First-principles data

Within harmonic transition-state theory on rev-vdW-DF2, the elementary step CHCHCCHCHCHCCH* + * → CHCHCCHCHCHCC* + H* on Rh(100) (remark: this method missed its lab check on barriers) is found to have a log10 of the forward rate constant in s⁻¹ (200 °C) of 5.4, a log10 of the forward rate constant in s⁻¹ (300 °C) of 6.8, a log10 of the forward rate constant in s⁻¹ (400 °C) of 7.7 and a log10 of the backward rate constant in s⁻¹ (300 °C, per site at unit coverages) of 7.3.
amorphous Ni50Ta50 with one Ta atom replaced by Si (averaged over sites) was studied in RPBE on r2SCAN geometries (remark: not checked against measurements; a learned potential made the glass; some hops differ from the host atom's; only 2 sites gave a value; sites were chosen for an easy hop of the host's atom), where its binding energy to a neighbouring Ta vacancy (positive if they attract) equals -0.09 eV.